Calculated properties

Formula, Space group, Case, Functional, Work function φ [eV]
CoNi3, R-3m, "(10-11) surface, ending in Ni over Co", r2SCAN meta-GGA, 4.70
TiAuGa2, "P4/mmm, #123", "(001) facet, top layer a half-occupied layer of Ga, then TiAu", r2SCAN meta-GGA, 4.46
Sc6AsS4, "Cmcm, #63", "(001) facet, top layer a half-occupied layer of Sc, then S and Sc", r2SCAN meta-GGA, 2.23
V9O17, "P-1, #2", "(01-1) facet, top layer O (out of VO2), then V", r2SCAN meta-GGA, 5.26
L12 VCo3, -, "(110) facet, top layer a half-occupied layer of Co, then VCo", r2SCAN meta-GGA, 4.62
Ta4FeP, P4/mcc, "(110) surface, ending in 2 Ta over Ta", r2SCAN meta-GGA, 4.13
TiW7, "P4/mmm, #123", "(101) facet, top layer a half-occupied layer of TiW, then 2 W", r2SCAN meta-GGA, 3.97
Ni3Pt, P4/mmm, "(102) surface, ending in Ni3Pt over Ni3Pt", r2SCAN meta-GGA, 4.94
La4RuAu3, "Pm, #6", "(001) facet, top layer Au, then La", r2SCAN meta-GGA, 3.58
V2Rh3Ir3, "Amm2, #38", "(011) facet, top layer RhIr, then VIr", r2SCAN meta-GGA, 5.06
MnPd2As, Fm-3m, "(110) surface, ending in MnPd2As over MnPd2As", r2SCAN meta-GGA, 4.47
Mn3GaN, "Pm-3m, #221", "(111) facet, top layer Mn3Ga, then N", r2SCAN meta-GGA, 4.36